Calculated properties

BiCrSe₂ in P2₁/m / r²SCAN+rVV10 / electrons per atom (filled shells, Se 4p) 4.6 / band centre from the Fermi level (filled shells, Se 4p) -3.26 eV